Calculated properties

crystal & method & remark & reaction energy (each species adsorbed separately) [eV] \\
\hline
reaction NiCp(NO)* → Ni(NO)* + (Cp)* on Ni/Si-terminated NiSi(010) (axes b < a < c) & RPBE//rev-vdW-DF2 & this method puts whole depositions too far uphill & -0.19 \\
dissociation of adsorbed SiHF into adsorbed SiH and F on Pt(111) & rev-vdW-DF2 & not checked against measurements & 1.59 \\